Simulation summary

- bare (0001)-oriented ruthenium surface, O atom (in OH; bonded to H, and to 3 Ru of the surface) of the adsorbed product of the step H2O → OH* + H* (H2O dissociates at a bond to H), surface coverage 0.99 nm⁻²: PBEsol ΔSCF on r²SCAN+rVV10 geometries (remark: the product may have lower forms) O 1s BE (vs. E$_F$, one-point calibration to experiment) 531.62 eV
- a-Al$_2$O$_3$ (7.2 OH/nm²), O atom (in a molecule with no bond to the surface; bonded to Ru; one of 4 alike) of intact adsorbed RuO4, surface coverage 0.90 nm⁻²: PBEsol ΔSCF on r²SCAN+rVV10 geometries (remark: its lab check passed, but had no case like this; one small patch, and a learned potential made the glass; the surface is metastable, as it has a lower form; less sure, as electrons probably drifted into a level that the hole pulls down; a charge-transfer final state, so the main line may lie higher) O 1s BE (vs. E$_{vac}$ of the adsorbate-free surface, one-point calibration to experiment) 536.76 eV, O 1s BE shift from the substrate signal 0.71 eV